Simulation summary

Within DFT (r2SCAN), the B11 TiCu(100) surface (t_film = 9.4 Å) is found to have a surface energy γ of 2.26 J m⁻².
the InGaPSb(11-20) surface (space group R3m) (t_film = 6.3 Å) was studied in DFT (PBEsol), where its surface energy γ equals 0.43 J m⁻².
The (10-10) surface of wurtzite ZnO (space group P63mc) (8.4 Å film) was studied in DFT (PBEsol), where its surface energy γ equals 0.99 J m⁻².
Within EAM (force field), the TaWMo2(110) surface (space group Fm-3m) (t_film = 9.1 Å) is found to have a surface energy γ of 2.29 J m⁻².
the LaCoAl4(001) surface (space group Pmma) (t_film = 20.8 Å) was studied in DFT (PBEsol), where its surface energy γ equals 1.25 J m⁻².
Within DFT (PBE), the monoclinic hafnium oxide(001) surface (space group P21/c) (t_film = 7.9 Å) is found to have a surface energy γ of 1.23 J m⁻².
the Hf2N2O(100) surface (space group C2/m) (t_film = 17.8 Å) was studied in DFT (PBEsol), where its surface energy γ equals 1.74 J m⁻².
Within PET-MAD-S 1.6 (machine-learned potential), the ordered In0.6Al0.4P(11-20) surface (space group R3m) (t_film = 4.1 Å) is found to have a surface energy γ of 0.64 J m⁻².
Within DFT (PBEsol), a (110)-oriented surface of CdTe (cadmium telluride) (t_film = 11.4 Å) is found to have a surface energy γ of 0.28 J m⁻².
the PtCuSn2(10-10) surface (space group P-3m1) (t_film = 3.5 Å) was studied in RPBE (remark: doubtful: it includes the strain energy of another functional's geometry), where its surface energy γ equals 0.72 J m⁻².
Within DFT (PBEsol), the thortveitite-type yttrium disilicate(110) surface (t_film = 16.3 Å) (remark: doubtful: it includes the strain energy of another functional's geometry) is found to have a surface energy γ of 1.05 J m⁻².
the C11b niobium disilicide(100) surface (t_film = 8.2 Å) was studied in DFT (PBE), where its surface energy γ equals 2.24 J m⁻².
A (101)-oriented surface of Bi2O2Te (bismuth oxytelluride) (space group I4/mmm) (t_film = 11.4 Å) was studied in DFT (r2SCAN), where its surface energy γ equals 0.43 J m⁻².
the scheelite lanthanum niobate(001) surface (t_film = 5.7 Å) was studied in vdW-DF2, where its surface energy γ equals 0.85 J m⁻².
Within SevenNet-0 (machine-learned potential), the PtAgCu3(11-20) surface (space group R3m) (t_film = 8.2 Å) is found to have a surface energy γ of 1.35 J m⁻².
Within DFT (PBEsol), the Ti2IrNiSi2(100) surface (space group Pmn21) (t_film = 7.4 Å) is found to have a surface energy γ of 2.74 J m⁻².
The (110) surface of MnCoPdNi (space group Pmm2) (8.5 Å film) was studied in PET-OMat-S (machine-learned potential), where its surface energy γ equals 1.61 J m⁻².
Within DFT (PBEsol), the ZrSiC2(10-10) surface (space group P63mc) (t_film = 14.3 Å) is found to have a surface energy γ of 1.03 J m⁻².
the Cd5MgS5Se(10-10) surface (space group P31m) (t_film = 18.6 Å) was studied in DFT (PBEsol), where its surface energy γ equals 0.40 J m⁻².
Within PET-MAD-S 1.6 (machine-learned potential), the TiMo(100) surface (space group Cmmm) (t_film = 4.7 Å) is found to have a surface energy γ of 2.69 J m⁻².
Within DFT (PBEsol), a (100)-oriented surface of TaAs2 (tantalum diarsenide) (space group C2/m) (t_film = 4.1 Å) is found to have a surface energy γ of 1.30 J m⁻².
the ordered Mg0.5Zn0.5Te(11-20) surface (space group P3m1) (t_film = 6.7 Å) was studied in PET-MAD-S 1.6 (machine-learned potential), where its surface energy γ equals 0.34 J m⁻².
Within rigid-ion Morse (force field), the NaCl-type barium oxide(001) surface (t_film = 5.5 Å) is found to have a surface energy γ of 0.58 J m⁻².
Within SevenNet-0 (machine-learned potential), the ordered Ge0.5Si0.5O2(001) surface (space group P21/c) (t_film = 4.7 Å) is found to have a surface energy γ of 0.60 J m⁻².
Within DFT (r2SCAN), the ordered Hf0.5Ti0.5S2(010) surface (space group Cmmm) (t_film = 8.4 Å) is found to have a surface energy γ of 0.21 J m⁻².
Within MEAM (force field), the (110) surface of AlFe (space group Pm-3m) (8.0 Å film) is found to have a surface energy γ of 1.67 J m⁻².
the ScHf3(0001) surface (space group P63/mmc) (t_film = 10.1 Å) was studied in MACE-MPA-0 (machine-learned potential), where its surface energy γ equals 1.52 J m⁻².
the Mo4Re(100) surface (space group C2/m) (t_film = 6.4 Å) was studied in optB88-vdW (remark: doubtful: it includes the strain energy of another functional's geometry), where its surface energy γ equals 3.37 J m⁻².
Within PET-OMAD-S (machine-learned potential), a (111)-oriented surface of Al (aluminum) (t_film = 11.7 Å) is found to have a surface energy γ of 0.95 J m⁻². When Al (fcc, Fm-3m) is measured, the mean surface energy is 1.1 J/m².
the TaMo3N4(010) surface (space group C2/m) (t_film = 7.2 Å) was studied in DFT (PBEsol), where its surface energy γ equals 2.76 J m⁻².
the B1 hafnium carbide(001) surface (t_film = 7.0 Å) was studied in DFT (PBE), where its surface energy γ equals 1.76 J m⁻². In the lab, HfC (phase not stated) shows a mean surface energy of 2.13 J/m² (1723 K, multiphase equilibrium).
Within PET-OMat-S (machine-learned potential), the ordered AlAs0.5Sb0.5(11-20) surface (space group R3m) (t_film = 10.6 Å) is found to have a surface energy γ of 0.55 J m⁻².